{"compound": "AlGaIn3Sb5", "space_group": "Imm2", "method": "PET-OMAD-S (machine-learned potential)", "remark": "without LO-TO splitting", "top zone-centre optical mode [cm^-1]": 308}
{"compound": "Cu3BaB2", "space_group": "P6/mmm", "method": "DFT (PBEsol)", "minimum optical phonon frequency ω_min at the Γ point (imaginary modes negative) [cm^-1]": 111.0}